First-principles data

bare Ru(0001), reaction Cu(dmap)2 → Cu(dmap)* + dmap* (Cu(dmap)2 = bis(1-dimethylamino-2-propoxo)copper), 1.57 nm² cell | optB88-vdW//r²SCAN+rVV10 (remark: r2SCAN+rVV10 missed its lab check on barriers; a higher saddle may lie on the way) | transition-state level, with the zero of energy at the separated reactants -2.99 eV
amorphous HfO2 with 6.7 OH per nm², reaction [C6H5O3P]H* + HfCl4 → [C6H5O3P]HfCl3* + HCl at a full inhibitor layer of phenylphosphonic acid (bound by PhPO3H2 + OH* → PC6H5O3* + H* + H2O; 3.3 per nm²), less one molecule per cell,, 1.19 nm² cell | r²SCAN+rVV10 (remark: not checked against measurements; one patch of a glass that a learned potential made) | transition-state level, with the zero of energy at the separated reactants -0.89 eV | activation energy E_a referenced to the adsorbed state 0.66 eV | E(adsorbed products) − E(separated reactants) -1.13 eV | reaction energy including product desorption, relative to the separated reactants -0.78 eV